[HSE06+D3] ordered Sn0.8Ge0.2Se2 in C2/m, 2D slab, 1 layer: calculated band gap = 1.26 eV
[HSE] WLuO4 in P2/c, (010) facet, 5.5 Å film: calculated band gap = 0.00 eV
[HSE] IrRu5Ti6 in Immm, (001) facet, 19.4 Å film: calculated band gap = 0.00 eV
[HSEsol] TiHf3S5Se3 in Cm: calculated band gap = 1.06 eV
[HISS] ordered Zr0.75Ti0.25Se2 in R-3m, 2D slab, 1 layer: calculated band gap = 1.13 eV
[HISS] Ac2SiBr2 in P-3m1: calculated band gap = 0.98 eV
[GGA-PBEsol] Sc6GeSe2S3 in C2/m, (010) facet, 16.8 Å film: calculated band gap = 0.00 eV
[SOGGA] ordered TaW4.5Mo0.5 in P-3m1, (10-10) facet, 11.6 Å film: calculated band gap = 0.00 eV
[vdW-DF2] AgW6, film, in (110) orientation,, about 8 Å thick ({521} on the underlying cubic axes), with Ta for the outermost W: calculated band gap = 0.00 eV
[GGA-PBEsol] Au3Sr2BaO6 in C2/m: calculated band gap = 0.00 eV
[GGA-PBEsol] Y2CN2O2 in P-3m1, (11-20) surface, 5.5 Å film: calculated band gap = 2.79 eV
[HISS] Bi2O3 in Pbcn, (010) facet, 7.8 Å film: calculated band gap = 4.11 eV [experiment: bulk Bi2O3 (P21/c): band gap = 2.8 eV (approximate)]
[LAK] Ti4Mo2CoNi in I4/mmm: calculated band gap = 0.00 eV
[OFR2] Sn5In3Pd6 in Cm: calculated band gap = 0.00 eV
[HSE] ZnCaAsH in R-3m, (11-20) facet, 10.2 Å film: calculated band gap = 1.81 eV
[GGA-PBEsol] YZn4Ga2 in Cmmm, (110) surface, 7.7 Å film: calculated band gap = 0.00 eV